DFT results

tetragonal HfAgCu [#129] by PET-OMat-S (machine-learned potential) -> formation energy per atom -0.06 eV atom⁻¹
hexagonal Mg2RuAl [#194] by MACE-MPA-0 (machine-learned potential) (remark: without LO-TO splitting) -> highest phonon wavenumber at q = 0 (without LO–TO splitting) 319 1/cm
hexagonal PtCu3 [#194] by DFT (LDA) -> volume 12.0 Å^3/atom
cubic ZrZnCuIn [#216] by DFT-r2SCAN -> theoretical band gap 0.00 eV
MnCo2Pb3 [Cmmm], on the lattice of MnCo2Sn3 by DFT-HSE06 (remark: doubtful: it relaxed to a cell whose proportions differ from the given one's by over 8%) -> theoretical band gap 0.00 eV
SnGe [Imm2] by SevenNet-l3i5 (machine-learned potential) -> volume 29.5 Å^3/atom
monoclinic PdPt3Sn4 [#6] by DFT-PBEsol -> theoretical band gap 0.00 eV
Hg3NBr3 [Pm], on the lattice of Hg3NI3 by DFT-HSE06 (remark: without LO-TO splitting) -> highest phonon wavenumber at q = 0 (without LO–TO splitting) 589 1/cm
trigonal LiScTe2 [#164] by DFT (LDA) -> volume 23.9 Å^3/atom
tetragonal ordered Ba0.5Sr1.5Zn [#99], uniaxial strain ε = +2% along [001] by SevenNet-0 (machine-learned potential) -> total energy per atom referenced to zero strain 1.213 meV/atom, axial stress under uniaxial loading (tensile positive) 0.528 GPa
tetragonal NaN3 [#140] by PET-MAD-S 1.6 (machine-learned potential) -> formation energy per atom -0.15 eV atom⁻¹; vs experiment: NaN3 (R-3m): formation enthalpy = 5.1 kcal/mol
Be4CdTe5 [I-4m2] by DFT-PBEsol -> εs 9.6
monoclinic Tl2PbI4 [#12] by DFT-PBEsol -> volume 42.6 Å^3/atom
tetragonal Zn2PAt [#122] by DFT-r2SCAN -> a 6.052 Å, c 11.69 Å, D_calc 5.767 g/cc, mean nearest-neighbour (NN) spacing 2.465 Å
monoclinic RhScBr6 [#5], at the lattice parameters of RhAlBr6 by HSE06+D3 -> lowest Γ-point phonon frequency excluding acoustic modes (imaginary reported as negative) 65.27 1/cm
orthorhombic Ti3MoCN3 [#25] by SevenNet-l3i5 (machine-learned potential) (remark: without LO-TO splitting) -> highest phonon wavenumber at q = 0 (without LO–TO splitting) 655 1/cm
orthorhombic AgCuO2 [#53] by rSCAN (remark: doubtful: it includes the strain energy of another functional's geometry) -> relative total energy (Pmmm phase taken as zero) 23.58 meV/atom
La2ZrTaGe2 [Immm], on the lattice of La2HfZrGe2 by PET-OMat-S (machine-learned potential) (remark: without LO-TO splitting) -> highest phonon wavenumber at q = 0 (without LO–TO splitting) 188 1/cm
orthorhombic TiWCoCu [#47], under uniaxial strain of +2% in the [001] direction, other dimensions fixed by HISS -> lowest Γ-point phonon frequency excluding acoustic modes (imaginary reported as negative) 119.2 1/cm
cubic Ba2ZrPdO6 [#225] by PET-OMat-S+D3(BJ) (machine-learned potential) -> volume 13.9 Å^3/atom
L1₂-ordered Pd3Ag, ε_biax = -0.75% in the (001) plane by DFT-r2SCAN -> D(E) averaged from about 0.2 eV below to about 0.2 eV above EF 0.988 states/eV per atom, total energy per atom referenced to zero strain 0.822 meV/atom, mean biaxial stress (tension positive) -1.146 GPa
La2YScO8 [Cm] by DFT-HSE06 -> theoretical band gap 5.27 eV
tetragonal BaAgSn [#129] by DFT-r2SCAN -> formation energy per atom -0.51 eV atom⁻¹
tetragonal CaRhMnSi2 [#119] by optB88-vdW -> D(E) averaged from about 0.2 eV below to about 0.2 eV above EF 0.633 states/eV per atom, spin polarization ratio near the Fermi energy -42.76 %, maximum atom-resolved spin moment 2.301 Bohr magnetons